{"formula": "Mn-substituted Si3Ge (P-4m2, 6.25% of Ge atoms replaced, dopant density 7.5×10²⁰ cm⁻³)", "case": "ordered alloy, neutral dopants in a periodic supercell, undoped r2SCAN lattice parameters, without SOC", "xc": "r2SCAN", "remark": "not checked against measurements", "ΔEC on doping (host-core aligned) [eV]": 0.051, "unfolded spectral weight of the conduction band minimum [%]": 66, "Mn-projected weight of the conduction-band edge [%]": 14, "exchange splitting of the conduction band minimum (minority minus majority spin) [eV]": -0.148}
{"formula": "InP (F-43m) with Sn replacing 1.56% of the P atoms (3.1×10²⁰ cm⁻³)", "case": "neutral dopants in a periodic supercell, lattice constants fixed at the undoped r2SCAN+rVV10 values, without SOC", "xc": "TASK on r2SCAN geometries", "remark": "not checked against measurements; its carriers are neither clearly free nor bound", "ΔEC on doping (host-core aligned) [eV]": 0.029, "unfolded spectral weight of the conduction band minimum [%]": 97, "Sn-projected weight of the conduction-band edge [%]": 0.3, "exchange splitting of the conduction band minimum (minority minus majority spin) [eV]": 0.006}